DFT results

Calculations on the gas-phase dissociative ionization e⁻ + Ru(O2CH) → Ru⁺ + O2CH + 2 e⁻ with PBE0-D3(BJ)//ωB97X-D3(BJ) (remark: not checked against measurements; an atom's spin-orbit lowering may be too small) yield a thermochemical threshold at 0 K of 10.87 eV.
With PBE0-D3(BJ)//ωB97X-D3(BJ), we obtain for the gas-phase dissociative ionization e⁻ + AsPhCl2 → AsPhCl⁺ + Cl + 2 e⁻ (remark: not checked against measurements) a thermochemical threshold at 0 K of 10.70 eV.
With ωB97M-V//ωB97X-D3(BJ), we obtain for the gas-phase dissociative ionization e⁻ + Si(NMe2)3(NEtMe) → Si(NMe2)2(NEtMe) + NMe2⁺ + 2 e⁻ (remark: not checked against measurements; a ground state's spin is unsure; the ion is taken intact, though it has a lower isomer) a thermochemical threshold at 0 K of 13.16 eV.
With r2SCAN-D4//ωB97X-D3(BJ), we obtain for the gas-phase electron-impact dissociative ionization AlHI + e⁻ → H⁺ + AlI + 2e⁻ (remark: not checked against measurements) a thermochemical threshold at 0 K of 15.41 eV.
Calculations on the reaction C2H2(g) + e⁻ → C2H(g) + H⁻(g) (parent molecule: acetylene) with B2GP-PLYP-D3(BJ)//ωB97X-D3(BJ) (remark: not checked against measurements) yield a thermochemical threshold at 0 K of 5.24 eV.
With PBE0-D3(BJ)//ωB97X-D3(BJ), we obtain for the gas-phase dissociative ionization e⁻ + MoCl(NCMe)2 → MoCl(NCMe) + MeCN⁺ + 2 e⁻ (NCMe: acetonitrile) (remark: not checked against measurements; a ground state's spin is unsure) a thermochemical threshold at 0 K of 12.12 eV.
With B2GP-PLYP-D3(BJ)//ωB97X-D3(BJ), we obtain for the dissociative attachment of a free electron to CHFClBr (gas phase, products CHFCl⁻ and Br) (remark: not checked against measurements) a thermochemical threshold at 0 K of 1.62 eV.
Calculations on the gas-phase dissociative electron attachment e⁻ + AlH(NMe3) → Al(NMe3) + H⁻ with PBE0-D3(BJ)//ωB97X-D3(BJ) (remark: not checked against measurements) yield a thermochemical threshold at 0 K of 2.34 eV.
With CCSD(T)//ωB97X-D3(BJ), we obtain for O⁻ formation from gaseous LaOCl by electron-induced ion-pair dissociation, leaving LaCl⁺ (remark: not checked against measurements) a thermochemical threshold at 0 K of 12.06 eV.
Calculations on the gas-phase dissociative ionization e⁻ + BH2(OH2) → BH(OH2) + H⁺ + 2 e⁻ with CCSD(T)//ωB97X-D3(BJ) (remark: not checked against measurements; a structure keeps a stray imaginary mode; the neutral has a lower form) yield a thermochemical threshold at 0 K of 17.32 eV.
With B2GP-PLYP-D3(BJ)//ωB97X-D3(BJ), we obtain for the gas-phase dissociative ionization e⁻ + HfCl3(OPh) → HfCl2(OPh) + Cl⁺ + 2 e⁻ (remark: not checked against measurements) a thermochemical threshold at 0 K of 18.21 eV.
Calculations on the gas-phase dissociative ionization e⁻ + MoCl3(OtBu) → MoCl3⁺ + OtBu + 2 e⁻ with B2GP-PLYP-D3(BJ)//ωB97X-D3(BJ) (remark: not checked against measurements) yield a thermochemical threshold at 0 K of 12.58 eV.